First-principles data

PBEsol + spin-orbit coupling + Landauer transport predicts that Si in bcc W (at the Σ13 (510)[001] STGB) (interstitial occupancy, solute areal density of 3.91×10¹⁴ cm⁻²) (remark: the same calculation in r2SCAN missed its lab check on pure metals' clean boundaries; may not be converged) has a specific resistance added to the clean boundary's of 0.584 fΩ m², a specific resistance of 1.53 fΩ m², a mean electron reflection probability of 55.4 % and a Landauer conductance per area of 0.3630 ×10¹⁵ S/m².
PBEsol + Landauer transport gives Mg at the Σ9 (221)[1-10] symmetric tilt grain boundary in bcc Mo (substituting for Mo, 1.12 solute atoms per nm²) (remark: the same calculation in r2SCAN missed its lab check on pure metals' clean boundaries; may not be converged) a specific resistance added to the clean boundary's of 0.015 fΩ m², a specific resistance of 0.861 fΩ m², a mean electron reflection probability of 51.6 % and a Landauer conductance per area of 0.5995 ×10¹⁵ S/m².